HfZr2MoAl3 (space group P-6m2)
functional: DFT-r2SCAN
E_f: -0.31 eV atom⁻¹

YAlSi (space group #63)
functional: DFT-PBE
E_f: -0.64 eV atom⁻¹

CaCO3 (space group #160)
functional: DFT-HSE06
E_f: -2.28 eV atom⁻¹
lab value: CaCO3 (calcite, R-3c): formation enthalpy = -1206.9 kJ/mol, or -2.5018 eV/atom (298 K)

NpRu2Al (space group Fm-3m)
functional: DFT-r2SCAN
E_f: -0.53 eV atom⁻¹

CaC2 (space group Immm)
functional: DFT-r2SCAN
E_f: 0.12 eV atom⁻¹
lab value: CaC2 (C11, I4/mmm): formation enthalpy = -0.207 eV/atom (298 K)

Tl2Au2HfSe4 (space group #21), spin-restricted
functional: r2SCAN+rVV10
E_f: -0.60 eV atom⁻¹

Sc4AsP2 (space group #15)
functional: DFT-r2SCAN
E_f: -1.40 eV atom⁻¹

Mn3CrO6 (space group #206)
functional: PBE0
E_f: -2.05 eV atom⁻¹

CdNi2TeO6 (space group #146)
functional: r2SCAN+U
E_f: -1.30 eV atom⁻¹

Li8AlSn (space group #166)
functional: DFT-r2SCAN
E_f: -0.23 eV atom⁻¹

LaYRu3Si3 (space group #129)
functional: DFT-r2SCAN
E_f: -0.92 eV atom⁻¹

Cs2RuCl4F2 (space group I4/mmm)
functional: r2SCAN+rVV10
E_f: -1.95 eV atom⁻¹

Tl5O2I (space group #11)
functional: r2SCAN+rVV10
E_f: -0.65 eV atom⁻¹

Mg2FeTaO6 (space group R3)
functional: r2SCAN+U
E_f: -2.79 eV atom⁻¹

RbLiZrF6 (space group #216)
functional: DFT-PBE
E_f: -3.38 eV atom⁻¹

Ti5P3 (space group P63/mcm)
functional: DFT-r2SCAN
E_f: -1.21 eV atom⁻¹

Zr2TcCo (space group #225)
functional: DFT-r2SCAN
E_f: -0.39 eV atom⁻¹

perovskite CaNiH3
functional: DFT-r2SCAN
E_f: -0.52 eV atom⁻¹

CaCo3O5 (space group #63)
functional: r2SCAN+U
E_f: -1.64 eV atom⁻¹

BaAg4Cd (space group P-6m2)
functional: DFT-r2SCAN
E_f: -0.19 eV atom⁻¹

Cu2Zn3F12 (space group #148)
functional: DFT-r2SCAN
E_f: -2.10 eV atom⁻¹

Zr2Nb3Si4 (space group #14)
functional: DFT-r2SCAN
E_f: -0.92 eV atom⁻¹

SrTb2Mg2 (space group #139)
functional: DFT-PBE
E_f: -0.03 eV atom⁻¹

SrAu2Ga2 (space group #59)
functional: DFT-r2SCAN
E_f: -0.61 eV atom⁻¹

Ca5Pt9B2 (space group #166)
functional: DFT-PBE
E_f: -0.75 eV atom⁻¹

Tl5In3Se8 (space group #111)
functional: r2SCAN+rVV10
E_f: -0.59 eV atom⁻¹

ordered HfNiGe0.5Si0.5 (space group #11)
functional: DFT-r2SCAN
E_f: -0.84 eV atom⁻¹

Na2Ta3Se9 (space group #44)
functional: DFT-r2SCAN
E_f: -0.90 eV atom⁻¹

NaLaMgH6 (space group #143)
functional: DFT-r2SCAN
E_f: -0.45 eV atom⁻¹

Sr2AuH3 (space group #164)
functional: DFT-r2SCAN
E_f: -0.58 eV atom⁻¹

CuNiF6 (space group #2)
functional: DFT-HSE06
E_f: -1.67 eV atom⁻¹

Rb2Ac3AsS4 (space group #166)
functional: r2SCAN+rVV10
E_f: -2.10 eV atom⁻¹